DFT results

Formula, Symmetry, Functional, Remark, Mean electron mass [electron masses]
hexagonal LaCuO2, P63/mmc, HISS, -, 0.74
B3AlP2Sb2, P3m1, HISS, -, 0.32
monoclinic InAlGa2TeSe3, Cm, r²SCAN+D3(BJ), doubtful, 0.33
SrGa2O4, C2, GGA-PBEsol, -, 0.35
trigonal RbSnAs, P3m1, r2SCAN meta-GGA, -, 0.12
LuAlNb2O8, Cm, GGA-PBEsol, -, 1.22
LuHf2NbO8, I-4, GGA-PBEsol, -, 2.09
tetragonal SnCd3Te4, I-42m, MS1, -, 0.26